Calculated properties

## Ia-3 Sc2O3(100) on P42/mnm Bi2MgO6(100)
r2SCAN+rVV10 results
work of separation W_sep: 1.77 J/m²
smallest cross-interface atomic separation: 2.03 Å
interface dipole potential: -2.26 eV

## Y₅Ge₃/6H-SiC(0001̄)
r2SCAN with HSE06 band edges results
remark: this method failed its lab check
n-SBH: 1.78 eV
p-SBH: 1.13 eV

## rhombohedral RbHoS₂(101̄4) grown on monoclinic Lu₂SiO₅(111̄)
r2SCAN+rVV10 with HSE06 band edges results
remark: 4f levels left out
valence-band offset (RbHoS₂ minus Lu₂SiO₅): 2.03 eV
conduction-band offset (RbHoS₂ minus Lu₂SiO₅): -1.33 eV

## F-43m GaN(110) on Pnnm RuSb2(110)
r2SCAN+rVV10 with HSE06 band edges results
valence-band offset (GaN minus RuSb₂): -1.13 eV
conduction-band offset (GaN minus RuSb₂): 1.35 eV

## junction between SrZrO₃ and PbHfO₃ on PbHfO₃(001)
a dielectric-dependent hybrid with spin–orbit coupling results
remark: this method failed a lab check: barrier for electrons
conduction-band offset (PbHfO₃ minus SrZrO₃): -1.222 eV

## Li/SiGe(001)
r2SCAN results
interfacial energy σ: -0.95 J/m²

## Mo(110) on La2SiO5(−101) (X1 oxyorthosilicate structure)
r2SCAN+rVV10 results
remark: this method failed a lab check: a work of adhesion's change between two substrates
work of separation W_sep: 1.31 J/m²
Wad (capped at 2γ_metal): 1.31 J/m²
contact angle: 128 deg

## Pt(111) bonded to rhombohedral trifluoride-structured AlF₃(101̄0)
r2SCAN+rVV10 with HSE06 band edges results
n-SBH: 3.39 eV

## La substituting for Ti at the C49-TiSi₂(131)/Si(111) interface, 1.3×10¹⁴ cm⁻²
HSE06 results
remark: an idealized interface; the same calculation in r2SCAN failed its lab check
dopant energy at the interface minus that in bulk C49-TiSi₂: -3.30 eV
change in electron barrier height upon doping: -0.14 eV

## MgS/Hg0.0625Zn0.9375Se on GaAs(001)
HSE06 with spin–orbit coupling results
conduction-band offset (Hg₀.₀₆₂₅Zn₀.₉₃₇₅Se minus MgS): -0.751 eV
valence-band offset (MgS minus Hg₀.₀₆₂₅Zn₀.₉₃₇₅Se): -1.710 eV
computed energy gap of MgS: 4.534 eV
computed energy gap of Hg₀.₀₆₂₅Zn₀.₉₃₇₅Se: 2.073 eV

## AuGa/AlN(0001)
r2SCAN results
interfacial energy σ: 1.71 J/m²

## crystalline MoC on amorphous HfSiO4 with 2 O/nm² between them
r2SCAN with HSE06 band edges results
remark: a learned potential made the glass; doubtful
p-SBH: 4.339 eV